Calculations on RbMn2SbTe (I4mm, No. 107) with r2SCAN+rVV10 yield a magnetic moment of 0.00 Bohr magnetons per atom.
With r2SCAN, we obtain for K2CoO2 (P21/c, No. 14) a maximum local magnetic moment of 2.13 μ_B, a magnetic polarization J of 0.00 T and an E(lowest non-FM order) − E(FM) of -150 meV per magnetic atom.